DFT-PBEsol predicts that the (110) tetragonal TiVMnFe surface (P4mm) (6.1 Å film) (remark: doubtful) has a work function of 4.67 eV.

DFT-PBE predicts that the (001) surface of FeTi2S2Se2 (C2/m) (10.5 Å film) (remark: doubtful) has a work function of 4.81 eV.

DFT-PBE gives the (112̄0) hexagonal ordered WGe₀.₅Si₀.₅ surface (P6̄m2) (9.4 Å film) a work function of 4.39 eV.

DFT-PBEsol gives the (11-20) surface of alpha-Ta2C (P-3m1) (6.2 Å film) a work function of 3.68 eV.

DFT (LDA) gives the (110) tetragonal Mn₂CoNi surface (P4/mmm) (6.1 Å film) a work function of 4.38 eV.

DFT (LDA) predicts that the (110) B2 CoAl surface (7.9 Å film) has a work function of 5.12 eV.

PBE+rVV10L predicts that a (001) film of PtCu2Al2 (about 13 Å thick ({110} on the underlying tetragonal axes), with Ag for the outermost Cu) has a work function of 3.79 eV.

DFT-r2SCAN gives the (110) tetragonal MnCoAl₂ surface (P4/mmm) (7.9 Å film) (remark: doubtful) a work function of 4.70 eV.

DFT (LDA) gives the (112̄0) rhombohedral Sb surface (R3̄m) (13.1 Å film) a work function of 4.60 eV. As measured, Sb (R-3m) has a work function of 4.55 eV (polycrystal, preferred literature value).

DFT-r2SCAN predicts that the (010) orthorhombic ordered CaSn₀.₅Ge₀.₅ surface (Amm2) (7.0 Å film) has a work function of 3.47 eV.

DFT-PBE predicts that a (0001) film of FeCo2 (about 12 Å thick ({111} on the underlying cubic axes), with Mn for the outermost Co) (remark: doubtful) has a work function of 5.10 eV.

DFT-PBEsol predicts that the (100) tetragonal Ni₃Fe surface (I4/mmm) (3.5 Å film) has a work function of 4.85 eV.

DFT-r2SCAN predicts that the (110) half-Heusler YPtSb surface (13.8 Å film) has a work function of 3.59 eV.

DFT-PBEsol gives the (100) orthorhombic W₂CoB₂ surface (Immm) (6.3 Å film) a work function of 4.78 eV.

DFT-PBE gives the (101) C16 Zr₂Ni surface (10.2 Å film) a work function of 3.53 eV.

DFT-PBE predicts that the (010) alpha-ZrSi surface (7.6 Å film) has a work function of 3.54 eV.

BLYP predicts that the (001) TiN surface (6.3 Å film) has a work function of 2.67 eV. Measurements on TiN (Fm-3m) find a work function of 3.75 eV.

DFT-PBE gives the (100) D022 TiAl₃ surface (5.7 Å film) a work function of 4.37 eV.

DFT-PBE gives the (101̄0) hexagonal PtTe surface (P6₃/mmc) (18.3 Å film) a work function of 4.62 eV.

DFT-PBE gives the (111) fluorite-type PtAl₂ surface (Fm3̄m) (13.6 Å film) a work function of 4.24 eV.

AM05 gives the (110) tetragonal ordered PbS₀.₈Te₀.₂ surface (I4/m) (20.1 Å film) (remark: doubtful) a work function of 4.19 eV.

DFT-r2SCAN predicts that the (100) tetragonal RuCuAl₄ surface (I422) (11.9 Å film) has a work function of 4.26 eV.

DFT-PBEsol predicts that the (112̄0) rhombohedral GeSiCSn surface (R3m) (5.6 Å film) has a work function of 4.84 eV.

DFT-PBE predicts that the (112̄0) Ti₂InC MAX phase surface (7.8 Å film) has a work function of 3.02 eV.

DFT-PBEsol predicts that the (11-20) surface of Cd2NF (R-3m) (3.5 Å film) has a work function of 4.61 eV.

DFT-PBEsol predicts that the (110) orthorhombic ordered CuIn₀.₅Al₁.₅ surface (Fmm2) (6.5 Å film) has a work function of 4.45 eV.

DFT-PBE predicts that the (100) Cu2Sb-type MnAlGe surface (7.8 Å film) has a work function of 4.61 eV.

DFT-r2SCAN predicts that the (100) monoclinic Ti₅MoN₆ surface (C2/m) (8.9 Å film) has a work function of 3.22 eV.

DFT (LDA) gives the (110) tetragonal TiRuNiAl surface (P4mm) (6.5 Å film) a work function of 4.56 eV.

DFT-PBE predicts that the (110) surface of ZrTi2N3 (I4/mmm) (4.4 Å film) has a work function of 2.47 eV.

DFT-PBE predicts that the (001) monoclinic ordered W₀.₅Mo₀.₅ surface (P2₁/m) (15.6 Å film) has a work function of 4.15 eV.

DFT-PBEsol gives the (010) orthorhombic ordered W₀.₂Mo₀.₈C surface (Amm2) (14.5 Å film) a work function of 4.31 eV.